Calculated properties

Compound, Symmetry, Functional, Remark, Result
ordered CdS0.5Te0.5, R3m, r2SCAN, without LO-TO splitting, highest-frequency Γ mode without LO–TO splitting 256 1/cm
AlGaZr, P4/nmm, PBEsol, -, resistivity–mean free path product in the basal plane 19.19 10⁻¹⁶ Ω m²; c-axis resistivity scaling figure of merit (ρ0λ) 14.58 10⁻¹⁶ Ω m²; Poisson's ratio (Hill) 0.272; polycrystalline longitudinal elastic wave velocity vl 5.759 km/s; transverse acoustic velocity vT in polycrystalline form 3.224 km/s; Debye temperature ΘD from the average sound velocity 411.1 K
BeBaSi, Pnma, PBEsol, without LO-TO splitting, highest-frequency Γ mode without LO–TO splitting 550 1/cm
Mn2As, P4/nmm, optB88-vdW+SOC, -, net magnetization 1.92 μB per atom
PbSr2Se3, P-3m1, PBEsol, -, volume per atom 29.5 A^3/atom
HgMn3STe3, C2, PBEsol+U, -, maximum local spin moment 4.486 μ_B
AlGa6ScN8, P-42m, PBEsol, -, ΔHf -0.80 eV per atom
AlIr2HfCa, I-4m2, SOGGA11, -, DOS near EF (about ±0.2 eV) 0.516 states/eV per atom